DFT results

Au substituting for Cu in In2CuCo [P4/mmm] (1 out of 8) was studied in MACE-MPA-0 (machine-learned potential), where its substitution energy equals -0.13 eV.

Within r2SCAN, Se substituting for S in HgAg2GeS4 [I-42m] (1 out of 16) is found to have a substitution energy of 0.14 eV.

Within r2SCAN, a (001) slab of Ni2Mn (thickness ≈ 11 Å, indexed as {100} in the underlying cubic cell, Co substituted for the outermost Mn) is found to have a net magnetic moment of 1.40 μB/atom.

Br substituting for Cl in KClF2 [R-3m] (1 in 8) was studied in r2SCAN, where its lattice constant a equals 4.330 Å, its lattice constant c equals 16.91 Å, its mean distance from the doped site to its 2 nearest neighbours equals 1.979 Å and its change in volume per atom equals 0.127 %.

Within HSE06, Mn4WTi5 [P4/mmm] (remark: doubtful: it includes the strain energy of another functional's geometry) is found to have a formation energy of 0.51 eV/atom.

A neutral Cd antisite on the Zn site (site 2 of 2) in Zn2SnCdO4 [Pm] (32-atom supercell) was studied in HSE06+D3(BJ) (remark: doubtful: a label or description may not fit the structure that was computed), where its computed widest gap near the Fermi level equals 1.206 eV and its computed gap between filled and empty levels equals 1.206 eV.

Within PBEsol+D3(BJ), HgTeCl [P-1] (remark: doubtful: it includes the strain energy of another functional's geometry) is found to have a formation energy of -0.39 eV/atom.

Tl substituting for Sn (site 2 of 5) in Sn5Ge7 [Cm] (1 out of 10) was studied in HSE06, where its density of states within about 0.4 eV of the Fermi level equals 0.133 states/eV per atom.

The (11-20) face of ZnCdMgSe3 [P3m1] (4.2 Å thick layer) was studied in PBEsol, where its electron affinity equals 3.56 eV.

A neutral Sc-on-Ag antisite in ScAgZn2 [Fm-3m] (32-atom cell, from the pure elements) was studied in r²SCAN+SOC, where its formation energy equals 0.02 eV.

Within HSEsol, a neutral Ga antisite on the In site (next to 1 Ga, 2 Se and 1 Te) in a sheet of Ga4In2Te5Se (36-atom supercell) (remark: doubtful) is found to have an ionization energy of 5.60 eV.

Within r²SCAN+rVV10, a neutral Mn vacancy defect in AlCrMnO4 spinel [Imma] (28-atom supercell) (remark: doubtful: the moment doesn't fit the electron count, so bands are partly filled on this k-mesh) is found to have a net spin moment of the cell of 4.14 μB and a largest spin moment on one atom of 4.116 μB.